Formula  Symmetry  System  Theory  Remark  Mean electron effective mass [m_e]
Al1 Mg2 Na1 Se4  I-42m, no. 121  -  SOGGA  -  0.20
In2 S1 Se1  P63mc, no. 186  free-standing 2D crystal, layer number N = 1  HSE06+D3  -  0.22
RbSnInCl6  P312  -  r²SCAN  -  1.16
Bi1 S6 Sb2 Sc1  Cm, no. 8  -  r²SCAN  -  0.60
Ag2CdHg3Al2S8  C2  -  GGA-PBEsol  -  0.11
Ag3 K1 Se4 Zr1  P-43m, no. 215  -  LDA  -  0.25
Cl6 Ge1 Rb1 V1  P312, no. 149  -  GGA-PBEsol  doubtful: the gap is so narrow that the bands may be inverted  4.08
Br1 Cl3 Cs2 I2 Sn1  Fmm2, no. 42  -  SCAN+rVV10  -  0.46
S5 Se1 Sr6  C2/m, no. 12  -  r2SCAN+rVV10  doubtful  0.41
W3Se3S2Te  Cm  -  r2SCAN+D3(BJ)  -  0.61
O6 Ta2 V1  C2/m, no. 12  -  TM  doubtful  1.52
Al2 Ga3 In1 Rb4  Cm, no. 8  -  r²SCAN  doubtful: the gap is so narrow that the bands may be inverted  0.21